bare C54-TiSi2(001), tricarbonyl(trimethylenemethane)ruthenium adsorbed on a full inhibitor layer of pyridine (bound by pyridine → C5H4N* + H*; 3.8 per nm²), 1.57 nm² cell, gas at 10 Pa / transition-state theory on r²SCAN+rVV10 (remark: not checked against measurements; the slab has a lower form; with estimated vibrations) / log10(equilibrium coverage) of the molecularly adsorbed species at 250 °C, as a fraction of sites and with reactions neglected -7.8
hydroxylated m-ZrO$_2$($\bar{1}$11) with 4.5 × 10¹⁴ bridging OH/cm², bis(cyclopentadienyl)dimethylhafnium adsorbed, surface cell area 1.33 nm², p = 10 Pa / transition-state theory on optB88-vdW//r²SCAN+rVV10 (remark: not checked against measurements; includes a rearrangement of the surface) / log10(equilibrium coverage) of the molecularly adsorbed species at 250 °C, as a fraction of sites and with reactions neglected -4.2
AlN(0001) with 0.75 ML NH$_2$ + 0.25 ML NH$_3$ on the surface Al atoms, HfCl4 adsorbed, surface cell area 1.00 nm², p = 10 Pa / transition-state theory on ωB97M-V//r²SCAN+rVV10 (remark: not checked against measurements; the polar slab has an unscreened field) / log10(equilibrium coverage) of the molecularly adsorbed species at 250 °C, as a fraction of sites and with reactions neglected 0.0
a-SiO$_2$ slab with 4.1 surface OH per nm², bis(cyclopentadienyl)dimethylhafnium adsorbed on a full inhibitor layer of bis(dimethylamino)dimethylsilane (bound by SiMe2(NMe2)2 + H* → SiC4H12N* + C2H7N; 2.1 per nm²), less one molecule per cell,, surface cell area 1.45 nm², p = 10 Pa / transition-state theory on ωB97M-V//r²SCAN+rVV10 (remark: not checked against measurements; one patch of a glass that a learned potential made; the reference layer relaxed to a lower form; the slab has a lower form; with estimated vibrations) / log10(equilibrium coverage) of the molecularly adsorbed species at 250 °C, as a fraction of sites and with reactions neglected -5.6
bare Ru(0001) surface, AlCl3 adsorbed on a full inhibitor layer of aniline (bound by aniline → C6H6N* + ½ H2; 1.9 per nm²), surface cell area 1.57 nm², p = 10 Pa / transition-state theory on r²SCAN+rVV10 (remark: not checked against measurements; with estimated vibrations) / log10(equilibrium coverage) of the molecularly adsorbed species at 250 °C, as a fraction of sites and with reactions neglected 0.0
amorphous Si3N4 with 4.3 F and 4.3 NH per nm², RuO4 adsorbed, 1.16 nm² cell, gas at 10 Pa / transition-state theory on rev-vdW-DF2//r²SCAN+rVV10 (remark: not checked against measurements; one patch of a glass that a learned potential made; the slab has a lower form) / log10(equilibrium coverage) of the molecularly adsorbed species at 250 °C, as a fraction of sites and with reactions neglected -7.5
TiN(100) (clean surface), MoF6 adsorbed on a full inhibitor layer of acetylacetone (enol) (bound by Hacac → C5H7O2* + ½ H2; 3.4 per nm²), less one molecule per cell,, surface cell area 1.78 nm², p = 10 Pa / transition-state theory on rev-vdW-DF2//r²SCAN+rVV10 (remark: not checked against measurements; with estimated vibrations) / log10(equilibrium coverage) of the molecularly adsorbed species at 400 °C, as a fraction of sites and with reactions neglected 0.0
bare Mo(110), MoOCl4 adsorbed on a full inhibitor layer of trimethoxy(propyl)silane (bound by Si(nPr)(OMe)3 → SiC5H13O2* + CH2O* + ½ H2; 2.0 per nm²), less one molecule per cell,, 1.54 nm² cell, gas at 10 Pa / transition-state theory on optB88-vdW//r²SCAN+rVV10 (remark: not checked against measurements; its electronic state is in doubt; with estimated vibrations) / log10(equilibrium coverage) of the molecularly adsorbed species at 400 °C, as a fraction of sites and with reactions neglected 0.0
a-Al$_2$O$_3$ slab with 7.2 surface OH per nm², MoO2Cl2 adsorbed on a full inhibitor layer of hexamethyldisilazane (bound by SiMe3(NHSiMe3) + H* → SiC3H9* + SiC3H11N; 2.7 per nm²), less one molecule per cell,, surface cell area 1.11 nm², p = 10 Pa / transition-state theory on r²SCAN+rVV10 (remark: not checked against measurements; one patch of a glass that a learned potential made; the slab has a lower form; with estimated vibrations) / log10(equilibrium coverage) of the molecularly adsorbed species at 400 °C, as a fraction of sites and with reactions neglected -4.4
bare Cu(111) surface, (cyclopentadienyl)tris(dimethylamido)hafnium adsorbed on a full inhibitor layer of ethanol (bound by EtOH → C2H5O* + ½ H2; 4.7 per nm²), surface cell area 1.48 nm², p = 10 Pa / transition-state theory on r²SCAN+rVV10 (remark: not checked against measurements; with estimated vibrations) / log10(equilibrium coverage) of the molecularly adsorbed species at 250 °C, as a fraction of sites and with reactions neglected -10.6
bare Co(0001) surface, bis(ethylcyclopentadienyl)ruthenium adsorbed on a full inhibitor layer of 3-hexyne (bound by hexyne → C6H9* + ½ H2; 3.4 per nm²), less one molecule per cell,, surface cell area 1.47 nm², p = 10 Pa / transition-state theory on rev-vdW-DF2//r²SCAN+rVV10 (remark: not checked against measurements; with estimated vibrations) / log10(equilibrium coverage) of the molecularly adsorbed species at 250 °C, as a fraction of sites and with reactions neglected -8.3
amorphous Ta2O5 with 4.7 OH per nm², (benzene)(1,3-cyclohexadiene)ruthenium adsorbed, 1.27 nm² cell, gas at 10 Pa / transition-state theory on rev-vdW-DF2//r²SCAN+rVV10 (remark: not checked against measurements; one patch of a glass that a learned potential made; the slab has a lower form) / log10(equilibrium coverage) of the molecularly adsorbed species at 250 °C, as a fraction of sites and with reactions neglected -4.9
bare NiSi(010) slab cut from the Pnma cell with b as its shortest edge, HfCl4 adsorbed on a full inhibitor layer of (dimethylamino)trimethylsilane (bound by SiMe3(NMe2) → SiC5H14N* + ½ H2; 0.9 per nm²), surface cell area 1.13 nm², p = 10 Pa / transition-state theory on optB88-vdW//r²SCAN+rVV10 (remark: not checked against measurements; the slab has a lower form; with estimated vibrations) / log10(equilibrium coverage) of the molecularly adsorbed species at 250 °C, as a fraction of sites and with reactions neglected -0.4
bare W(110) surface, (cyclopentadienyl)trimethoxohafnium adsorbed on a full inhibitor layer of acetic acid (bound by AcOH → C2H3O2* + ½ H2; 7.4 per nm²), less one molecule per cell,, surface cell area 1.48 nm², p = 10 Pa / transition-state theory on optB88-vdW//r²SCAN+rVV10 (remark: not checked against measurements; with estimated vibrations) / log10(equilibrium coverage) of the molecularly adsorbed species at 250 °C, as a fraction of sites and with reactions neglected -10.6
amorphous HfO2 with 6.7 OH per nm², phenylphosphonic acid adsorbed, 1.19 nm² cell, gas at 10 Pa / transition-state theory on r²SCAN+rVV10 (remark: not checked against measurements; one patch of a glass that a learned potential made) / log10(equilibrium coverage) of the molecularly adsorbed species at 250 °C, as a fraction of sites and with reactions neglected 0.0
native oxide of tungsten, modeled as amorphous WO$_3$ with 4.1 OH per nm², butanethiol adsorbed, surface cell area 1.46 nm², p = 10 Pa / transition-state theory on ωB97M-V//r²SCAN+rVV10 (remark: not checked against measurements; one patch of a glass that a learned potential made) / log10(equilibrium coverage) of the molecularly adsorbed species at 250 °C, as a fraction of sites and with reactions neglected -5.7